DFT results

CH₃OH* → CH₂OH* + H* on acac-precovered Ir(111) (3.1 acac/nm²), 1.61 nm² cell, acac: acetylacetonate / RPBE//rev-vdW-DF2 (remark: the layer has a lower arrangement that the search missed; the search may have missed a lower arrangement of the layer) / energy barrier for the surface reaction from the adsorbed initial state 2.10 eV / saddle-point energy with respect to the gaseous reactant 2.18 eV